First-principles data

| Crystal | Method | Closest Re-F separation between the central atom and its ligands [Å] | max. Re-F bond length (central atom to ligand) [Å] | Intrinsic atomic orbital charge on the central Re [e] | Q$_{Bader}$ of the central Re [e] |
|---|---|---|---|---|---|
| gaseous ReF5 | PBE0-D3(BJ) | 1.805 | 1.891 | 2.25 | 2.90 |